Simulation summary

With HSE06 on r²SCAN geometries, we obtain for an In atom (bonded to 4 O at 2.06 to 2.09 Å) in amorphous InGaZnO4 of low density (4.75 g/cm³) (defect-free, quenched sample 8) (remark: such values missed their lab check, which had only other elements; a learned potential made the glass) a ¹¹⁵In quadrupolar coupling constant C_Q of 330 MHz.
With r²SCAN with semicore states, we obtain for an In atom (bonded to 6 O at 2.07 to 2.35 Å) in amorphous In-Ga-Zn oxide (In:Ga:Zn = 4:1:1) (defect-free, quenched sample 4) (remark: such values missed their lab check, which had only other elements; a learned potential made the glass; the sign means little, as η is near 1) a ¹¹⁵In quadrupolar coupling constant C_Q of 265 MHz.
Calculations on an In atom (bonded to 6 O; to 5 O without the defect; 2.64 Å from the defect) at interstitial H (charge +1; as a hydroxyl; nearest metals In at 2.6 Å, In at 2.6 Å, In at 2.7 Å, Ga at 2.8 Å and Ga at 2.9 Å) in amorphous 3:1:2 indium-gallium-zinc oxide with r²SCAN (remark: such values missed their lab check, which had only other elements; a learned potential made the glass) yield a ¹¹⁵In quadrupolar coupling constant C_Q of 159 MHz and a quadrupole asymmetry parameter η of 0.71.
With HSE06 on r²SCAN geometries, we obtain for an In atom (neighbours O at 2.15, 2.18, 2.20, 2.20, 2.28 and 2.32 Å; nearest metal In at 3.18 Å; 3.63 Å from the defect) at interstitial H (charge +1; as a hydroxyl; nearest metals In at 2.5 Å, In at 2.6 Å, In at 2.6 Å, In at 2.9 Å and In at 3.1 Å) in amorphous In-Ga-Zn oxide (In:Ga:Zn = 10:1:1) (remark: such values missed their lab check, which had only other elements; a learned potential made the glass; the sign means little, as η is near 1) a ¹¹⁵In quadrupolar coupling constant C_Q of -114 MHz and a quadrupole asymmetry parameter η of 0.96.
Calculations on an In atom (bonded to 6 O; 3.61 Å from the defect) at an O vacancy (charge 0; the missing O was bonded to 1 In, 1 Ga and 2 Zn; nearest metals Zn at 1.6 Å, In at 1.9 Å, Zn at 2.3 Å, Ga at 2.5 Å and Zn at 3.2 Å) in amorphous In-Ga-Zn oxide (In:Ga:Zn = 1:1:2) with HSE06 on r²SCAN geometries (remark: such values missed their lab check, which had only other elements; a learned potential made the glass; it may ionize in a larger cell; includes a lasting rearrangement of the glass) yield a ¹¹⁵In quadrupolar coupling constant C_Q of 177 MHz.
With LAK on r²SCAN geometries, we obtain for an In atom (bonded to 5 O at 2.09 to 2.56 Å) in amorphous 4:2:3 indium-gallium-zinc oxide (pristine, quenched model 2) (remark: such values missed their lab check, which had only other elements; a learned potential made the glass; the sign means little, as η is near 1) a ¹¹⁵In quadrupolar coupling constant C_Q of 151 MHz.
With HSE06 on r²SCAN geometries, we obtain for an In atom (bonded to 5 O; to 6 O without the defect; 2.24 Å from the defect) at an O vacancy (charge +2; the missing O was bonded to 4 In; nearest metals In at 1.8 Å, In at 2.2 Å, In at 2.2 Å, In at 2.8 Å and In at 3.6 Å) in amorphous 5:1:6 indium-gallium-zinc oxide (remark: such values missed their lab check, which had only other elements; a learned potential made the glass; includes a lasting rearrangement of the glass) a ¹¹⁵In quadrupolar coupling constant C_Q of -234 MHz.
Calculations on an In atom (bonded to 5 O; 3.79 Å from the defect) at an O vacancy holding two H (charge +2; as one H on metal and a hydroxyl; the missing O was bonded to 1 In, 1 Ga and 1 Zn; nearest metals Ga at 1.8 Å, Zn at 2.1 Å, In at 2.1 Å, Ga at 3.0 Å and Zn at 3.6 Å) in amorphous 2:1:1 indium-gallium-zinc oxide with HSE06 on r²SCAN geometries (remark: such values missed their lab check, which had only other elements; a learned potential made the glass; includes a lasting rearrangement of the glass) yield a ¹¹⁵In quadrupolar coupling constant C_Q of 179 MHz.
With HSE06 on r²SCAN geometries, we obtain for an In atom (bonded to 5 O at 2.02 to 2.21 Å) in amorphous-phase In2O3 (pristine, quenched model 1) (remark: such values missed their lab check, which had only other elements; a learned potential made the glass) a ¹¹⁵In quadrupolar coupling constant C_Q of 210 MHz.
With HSE06 on r²SCAN geometries, we obtain for an In atom (with a share of the trapped electrons; neighbours O at 2.12, 2.16 and 2.32 Å; nearest metal In at 2.82 Å; 2.87 Å from the defect) at interstitial H (charge -1; as a hydroxyl; nearest metals In at 2.4 Å, In at 2.6 Å, In at 2.6 Å, In at 2.9 Å and In at 3.0 Å) in amorphous ternary oxide containing indium and zinc in a mole ratio of 5 to 1 (remark: such values missed their lab check, which had only other elements; a learned potential made the glass; it may ionize in a larger cell; metals trap two of the electrons, and in HSE06 such forms are almost never as stable as charge +1; includes a lasting rearrangement of the glass) a ¹¹⁵In quadrupolar coupling constant C_Q of -433 MHz and a quadrupole asymmetry parameter η of 0.87.
Calculations on an In atom (neighbours O at 2.13, 2.13, 2.20, 2.20 and 2.58 Å; H at 1.88 Å; nearest metal In at 3.16 Å; 1.88 Å from the defect) at an O vacancy holding two H (charge 0; as two H on metals; the missing O was bonded to 1 In and 2 Zn; nearest metals Zn at 2.2 Å, In at 2.2 Å, Zn at 2.4 Å, In at 2.9 Å and Zn at 3.2 Å) in amorphous 2:1:3 indium-gallium-zinc oxide with LAK on r²SCAN geometries (remark: such values missed their lab check, which had only other elements; a learned potential made the glass) yield a ¹¹⁵In quadrupolar coupling constant C_Q of 219 MHz and a quadrupole asymmetry parameter η of 0.55.
With r²SCAN with semicore states, we obtain for an In atom (bonded to 5 O at 2.07 to 2.22 Å) in amorphous In-Ga-Zn oxide (In:Ga:Zn = 1:3:6) (defect-free, quenched sample 3) (remark: such values missed their lab check, which had only other elements; a learned potential made the glass) a ¹¹⁵In quadrupolar coupling constant C_Q of 313 MHz.